Calculated properties

## yttrium monoaluminate (YAlO3) in I4/mcm
SevenNet-0+D3(BJ) (machine-learned potential) results
remark: without LO-TO splitting
highest-frequency Γ mode without LO–TO splitting: 787 cm-1

## TaSbO5 in I4mm
PBE results
atomic volume: 19.1 Å^3/atom

## Ti3Mo3Al2C4 in P3m1, under 5 GPa pressure
PET-OMat-S (machine-learned potential) results
atomic volume: 12.2 Å^3/atom

## In2NbSbO8 in Cm
PBEsol results
effective mass of electrons: 0.37 m0